DFT results

## ZrF4 in amorphous form, reaction Zr* + 4 F* + 2 CH3OH(g) → Zr vacancy + ZrF2(OCH3)2(g) + 2 HF(g) at a top Zr atom (originally bonded to 6 F), 1.39 nm² surface cell
HSE06-D3(BJ)//r²SCAN+rVV10 results
remark: r2SCAN+rVV10 missed its lab check on which materials etch; one site of one small amorphous model
overall reaction energy per atom removed: 3.46 eV

## bare β-Ga2O3(010), reaction Ga* + 3 iPrOH(g) → Ga vacancy holding 3 H + Ga(OiPr)3(g) at a top Ga atom (originally bonded to 3 O), 1.37 nm² cell
HSE06-D3(BJ)//r²SCAN+rVV10 results
remark: r2SCAN+rVV10 missed its lab check on which materials etch; the surface is metastable, as it has a lower form
overall reaction energy per atom removed: -2.00 eV

## crystalline PdCl2 [Pnnm], etch reaction PdCl2(s) + H2O(g) → PdCl(OH)(g) + HCl(g)
RPBE//r²SCAN+rVV10 results
remark: only r2SCAN+rVV10 has a lab check's verdict; another spin state is close in energy
overall reaction energy per atom removed: 2.22 eV

## crystalline GaF3 [R-3c], etch reaction GaF3(s) + 2 NMe3(g) → GaF3(NMe3)2(g)
ωB97M-V//r²SCAN+rVV10 results
remark: only r2SCAN+rVV10 has a lab check's verdict
overall reaction energy per atom removed: -0.32 eV

## (-111) facet of HfF4, reaction Hf* + 4 F* + 2 Hhfac(g) → Hf vacancy + HfF2(hfac)2(g) + 2 HF(g) at a top Hf atom (originally bonded to 6 F), 1.78 nm² surface cell
r²SCAN+rVV10 results
remark: this method missed its lab check on which materials etch
overall reaction energy per atom removed: 2.43 eV

## (100) facet of AgCl, reaction Ag* + Cl* + HI(g) → Ag vacancy + AgI(g) + HCl(g) at a top Ag atom (originally bonded to 4 Cl), 1.81 nm² surface cell
ωB97M-V//r²SCAN+rVV10 results
remark: r2SCAN+rVV10 missed its lab check on which materials etch; the whole slab distorted, so it may not be the real surface
overall reaction energy per atom removed: 2.54 eV

## (01-12) facet of InF3, reaction In* + 3 F* + CH3SH(g) → In vacancy + InF2(SCH3)(g) + HF(g) at a top In atom (originally bonded to 6 F), 1.17 nm² surface cell
RPBE//r²SCAN+rVV10 results
remark: r2SCAN+rVV10 missed its lab check on which materials etch
overall reaction energy per atom removed: 2.88 eV

## (110) facet of NiF2, reaction Ni* + 2 F* + 2 PMe3(g) → Ni vacancy + NiF2(PMe3)2(g) at a top Ni atom (originally bonded to 5 F), 1.20 nm² surface cell
rev-vdW-DF2//r²SCAN+rVV10 results
remark: not checked against measurements; its electronic state is in doubt
overall reaction energy per atom removed: 0.84 eV

## bulk BaF2 [Fm-3m], etch reaction BaF2(s) + 2 H2(g) → BaH2(g) + 2 HF(g)
HSE06-D3(BJ)//r²SCAN+rVV10 results
remark: only r2SCAN+rVV10 has a lab check's verdict
overall reaction energy per atom removed: 8.55 eV

## bulk FeF3 [R-3c], etch reaction FeF3(s) + Hacac(g) → FeF2(acac)(g) + HF(g)
r²SCAN+rVV10 results
overall reaction energy per atom removed: 1.94 eV

## α-AlF3(01-12) carrying one AlF3 adspecies, reaction Al* + 3 F* + 3 Hdmae(g) → Al(dmae)3(g) + 3 HF(g) (dmae = 2-dimethylaminoethoxide) at the added Al atom (originally bonded to 5 F), 1.92 nm² surface cell
r²SCAN+rVV10 results
remark: this method missed its lab check on which materials etch
overall reaction energy per atom removed: 3.28 eV

## (111) facet of CdF2, reaction Cd* + 2 F* + 2 HI(g) → Cd vacancy + CdI2(g) + 2 HF(g) at a top Cd atom (originally bonded to 7 F), 1.50 nm² surface cell
r²SCAN+rVV10 results
remark: this method missed its lab check on which materials etch
overall reaction energy per atom removed: 2.28 eV